* Mg2PtSn [Cmc21]: DFT-r2SCAN lattice parameter a 4.231 Å, b 9.323 Å, unit cell dimension c 8.095 Å, theoretical density 7.540 g/cm³, mean nearest-neighbour (NN) spacing 2.715 Å
* Pd5Ag2Te [I4mm], +2.4% uniaxial strain along [001]: DFT-r2SCAN lattice parameter a 6.664 Å, unit cell dimension c 5.973 Å, theoretical density 10.96 g/cm³, mean nearest-neighbour (NN) spacing 2.676 Å, minimum distance from Ag to its nearest neighbors 2.790 Å, maximum distance from Ag to its first-shell neighbors 2.987 Å
* orthorhombic Mg2VO3 [Immm, No. 71], -2% uniaxial strain along [010]: DFT-HSE06 lattice parameter a 2.978 Å, b 4.168 Å, unit cell dimension c 9.081 Å, theoretical density 4.347 g/cm³, mean nearest-neighbour (NN) spacing 2.085 Å, minimum distance from O to its nearest neighbors 2.084 Å
* La2PdCuO6 [R-3], +3% biaxial strain in the (0001) plane: DFT-r2SCAN lattice parameter a 5.821 Å, unit cell dimension c 12.85 Å, theoretical density 7.184 g/cm³, mean nearest-neighbour (NN) spacing 2.122 Å, minimum distance from Cu to its nearest neighbors 2.041 Å, maximum distance from Cu to its first-shell neighbors 2.041 Å
* monoclinic Y3Sc2SiTe5 [C2/m, No. 12], +1.6% biaxial strain in the (010) plane: DFT-r2SCAN lattice parameter a 13.75 Å, b 5.968 Å, unit cell dimension c 8.626 Å, theoretical density 5.066 g/cm³, mean nearest-neighbour (NN) spacing 2.916 Å, minimum distance from Si to its nearest neighbors 2.774 Å
* orthorhombic ordered Ba0.5Ca0.5TiO3 [Amm2, No. 38], +1.5% biaxial strain in the (010) plane: DFT-r2SCAN lattice parameter a 7.935 Å, b 5.539 Å, unit cell dimension c 5.701 Å, theoretical density 4.892 g/cm³, mean nearest-neighbour (NN) spacing 2.036 Å, minimum distance from Ca to its nearest neighbors 2.430 Å
* rhombohedral In3GaNAs3 [R3m, No. 160], at 8 GPa: DFT-r2SCAN lattice parameter a 3.913 Å, unit cell dimension c 39.47 Å, theoretical density 6.213 g/cm³, mean nearest-neighbour (NN) spacing 2.365 Å, minimum distance from In to its nearest neighbors 2.120 Å, maximum distance from In to its first-shell neighbors 2.527 Å
* rhombohedral Pt2AuSn4 [R-3m, No. 166], +1% biaxial strain in the (0001) plane: DFT-r2SCAN lattice parameter a 4.445 Å, unit cell dimension c 27.49 Å, theoretical density 11.25 g/cm³, mean nearest-neighbour (NN) spacing 2.766 Å, minimum distance from Sn to its nearest neighbors 2.715 Å, maximum distance from Sn to its first-shell neighbors 2.956 Å